{"formula": "tetragonal ordered In0.5Ga0.5N", "sg": "P-4m2, tetragonal", "case": "biaxially strained by -3% in the (001) plane", "xc": "SevenNet-0 (machine-learned potential)", "lowest optical phonon at the zone centre (negative if imaginary) [cm⁻¹]": 137.0}
{"formula": "HfSTe", "case": "2D form, in-plane strain: +1%, biaxial", "xc": "MACE-MPA-0 (machine-learned potential)", "lowest optical phonon at the zone centre (negative if imaginary) [cm⁻¹]": 96.18}
{"formula": "cubic FeNi2Pt", "sg": "F-43m, cubic", "xc": "MACE-MPA-0 (machine-learned potential)", "lowest optical phonon at the zone centre (negative if imaginary) [cm⁻¹]": 127.5}
{"formula": "double perovskite barium ferromolybdate", "sg": "Fm-3m, cubic", "xc": "DFT (PBE)", "lowest optical phonon at the zone centre (negative if imaginary) [cm⁻¹]": 114.2}